First-principles data

r²SCAN+rVV10 predicts that a lone Ru adatom at a step of Ag(100) whose edge runs along a close-packed row (remark: the adatom is metastable, as it's lower once it enters or rearranges the surface) has a distance to the nearest Ag atom (at the step's foot) of 2.68 Å, a Bader charge (at the step's foot) of 0.07 e and a magnitude of its Hirshfeld spin moment (at the step's foot) of 2.34 μB.